* AgAlGeO4 (C2): MACE-MPA-0 (machine-learned potential) enthalpy of formation -1.93 eV per atom
* Zn2Sb2O7 (C2/m), +1.2% uniaxial strain along [001]: AK13 computed lowest direct bandgap 2.950 eV
* Fe-Pt-Zn compound FePt₅Zn₄ (P4/mmm): r²SCAN+rVV10 cell volume per atom 13.9 Å³ per atom
* Au₂HgSiSSe₃ (Cm): DFT-PBEsol (remark: doubtful: it relaxed to a cell whose proportions differ from the given one's by over 8%) strong-absorption onset (α = 10 μm⁻¹) 1.602 eV, reflectance at 589 nm 41.18 %, refractive index at 589 nm 4.086, imaginary refractive index (589 nm) 1.385, refractive index at 193 nm 1.803, imaginary refractive index (193 nm) 1.714
* Mn-Cu-Hg compound MnCu₄Hg₅ (P4/mmm), +2.4% biaxial (001) strain at constant perpendicular cell length: OFR2 computed energy band gap 0.00 eV
* silver zinc silicide (Ag₂ZnSi₂) (C2/m): DFT (LDA) enthalpy of formation 0.22 eV per atom
* Ti6CrMn5 (Cmmm): DFT-r2SCAN (remark: doubtful) computed energy band gap 0.00 eV
* Ti3AuIn2 (P4/mmm), -1.5% biaxial strain in the (001) plane: DFT-PBEsol cell volume per atom 17.5 Å³ per atom